Computed values

Q: What does r2SCAN give for S substituting for O (3-fold site) in CaPt2AuO6 in C2/m (1 in 18)?
A: The ΔE_sub is 1.4 eV.

Q: What does r2SCAN+SOC give for lead on the gallium site (PbGa) in tetragonal Zr2GaSb3 in P-4m2, #115 (substitution level 1/4)?
A: The ΔE_sub is 1.0 eV.

Q: What does mBEEF give for antimony on the sulfur site (SbS) (next to 3 Sn) in monoclinic ZrSn3S4Se4 in C2/m, #12 (substitution level 1/8) (remark: doubtful: it includes the strain energy of another functional's geometry)?
A: The ΔE_sub is 0.9 eV.

Q: What does AM05 give for Sb substituting for S in Cu2Al2STe3 in C2 (1 in 4) (remark: doubtful: it includes the strain energy of another functional's geometry)?
A: The ΔE_sub is 2.0 eV.